Computed values

According to LDA (CP2K, unrelaxed, basis: double-ζ polarised, grid ry: 600, mesh ang: 28, reach ang: 12, transmission mesh ang: 130), the Σ5 (310) symmetric tilt grain boundary in molybdenum has a specific resistance of 0.653 fΩ m².